Formula & Symmetry & Theory & Result \\
\hline
LuAlSi2O7 & C2 & GGA-PBEsol & shear modulus (Hill average) 70.73 GPa; Young's modulus (Hill average) 185.2 GPa; highest zone-centre vibration of the computed cell 998.8 cm⁻¹; energy of mixing from Lu2Si2O7 and Al2Si2O7 in the C2/m structure 0.784 meV/atom; Poisson's ratio (Hill average) 0.309; longitudinal speed of sound in a polycrystal 7.039 km/s \\
CaAl$_2$B$_2$O$_7$ & R32, No. 155 & MACE-MPA-0 (machine-learned potential) & shear modulus (Hill average) 36.10 GPa; Young's modulus (Hill average) 96.59 GPa; elastic constant C11 185.2 GPa; elastic constant C12 64.54 GPa; elastic constant C13 54.47 GPa; elastic constant C33 176.0 GPa \\
Sr$_2$Cu & I4/mmm, No. 139 & SevenNet-l3i5 (machine-learned potential) & shear modulus (Hill average) 13.02 GPa; Young's modulus (Hill average) 32.55 GPa; elastic constant C11 46.20 GPa; elastic constant C12 3.12 GPa; elastic constant C13 12.07 GPa; elastic constant C33 50.05 GPa \\
Cu2AlTlSe4 & I-4 & GGA-PBEsol & shear modulus (Hill average) 23.08 GPa; Young's modulus (Hill average) 61.77 GPa; elastic constant C11 82.80 GPa; elastic constant C12 54.36 GPa; elastic constant C13 54.14 GPa; elastic constant C33 81.40 GPa \\